With TASK, we obtain for GaVO4 in P2/c a CBM effective mass of 1.80 m_0.
With r2SCAN+D3(BJ), we obtain for Bi4S4I3Cl in P3m1, No. 156 a CBM effective mass of 0.82 m_0.
With rSCAN, we obtain for potassium silver tin fluoride (KAgSnF6) in P312, No. 149 a CBM effective mass of 0.65 m_0.
Calculations on ordered Sr0.5Ca0.5O in I41/amd, No. 141 with MS2 yield a CBM effective mass of 0.54 m_0.
With r2SCAN+D4, we obtain for InAlLi2SeS3 in P1, No. 1 a CBM effective mass of 0.37 m_0.
Calculations on SrSiAs2 in I-42d, No. 122 with r²SCAN yield a CBM effective mass of 0.39 m_0.
With MVS, we obtain for lithium copper scandium telluride (LiCuSc2Te4) in I-42m, No. 121 a CBM effective mass of 1.32 m_0.
With r²SCAN, we obtain for sodium nickel palladium selenide (Na2Ni2PdSe4) in C2/m, No. 12 a CBM effective mass of 0.48 m_0.
Calculations on thallium lead gallium chloride (TlPbGaCl6) in P3, No. 143 with r²SCAN yield a CBM effective mass of 0.80 m_0.
Calculations on Ga6Se5S in P3m1, No. 156 with rVV10 yield a CBM effective mass of 0.08 m_0.
With PBEsol+U, we obtain for beryllium cadmium zinc oxide (BeCdZn2O4) in R3m, No. 160 a CBM effective mass of 0.24 m_0.
Calculations on gold aluminum sulfide (AuAlS2) in P2/c, No. 13 with N12 yield a CBM effective mass of 0.31 m_0.
With GGA-PBEsol, we obtain for InAl5As3Sb3 in P3m1 a CBM effective mass of 0.08 m_0.
With r²SCAN, we obtain for Zn2GeSiP4 in I-42m, No. 121 a CBM effective mass of 0.20 m_0.
With MGGAC, we obtain for ordered MgSe0.5Te0.5 in R-3m, No. 166 a CBM effective mass of 0.28 m_0.
With HSE06, we obtain for In3GaSbAs3 in Amm2 a CBM effective mass of 0.02 m_0.